[LAK on r²SCAN geometries] amorphous Ga-Zn oxide (Ga:Zn = 5:1), Ga atom (bonded to 5 O; to 4 O without the defect; 2.32 Å from the defect) at interstitial H (charge +1; as a hydroxyl; nearest metals Ga at 2.3 Å, Ga at 2.3 Å, Ga at 2.5 Å, Ga at 3.3 Å and Ga at 3.3 Å) (remark: such values missed their lab check; a learned potential made the glass): C_Q(⁷¹Ga) = 15.8 MHz
[RPBE//rev-vdW-DF2] AlH(CH3)2* dissociation to Al(CH3)2* and H* on the Al/Rh-terminated RhAl(110) surface with 15.8 preadsorbed Rh atoms per nm², surface cell area 1.01 nm² (remark: an adsorbed state may be short-lived; the top lies below the separated reactants or products): reverse barrier referenced to the products adsorbed separately = -0.09 eV